Compound & Symmetry & Method & Result \\
\hline
BaCrSn$_{2}$F$_{8}$ & P$\bar{1}$ & r²SCAN+U+rVV10 & second-order elastic constant C$_{45}$ -4.8 GPa; second-order elastic constant C$_{46}$ -5.7 GPa; second-order elastic constant C$_{56}$ 3.4 GPa \\
C$_{12}$H$_{14}$N$_{2}$O$_{3}$S & P$\bar{1}$ & r²SCAN+rVV10 & E$_{hull}$ 180 meV atom⁻¹; cohesive energy per atom 4.83 eV/atom; crystal density 1.51 g/cm^3 \\